aqueous [Ce(C5H7O2)2(H2O)4]⁺ (square antiprismatic, doublet, ligand bound by 4 carbonyl O; ligand, in any protonation state: acetylacetonate) was studied in B3LYP-D4/C-PCM with no outer waters, where its shortest bond length from Ce to the ligand's carbonyl O equals 2.412 Å, its longest bond length from Ce to the ligand's carbonyl O equals 2.445 Å, its shortest bond length from Ce to water equals 2.641 Å and its longest bond length from Ce to water equals 2.657 Å.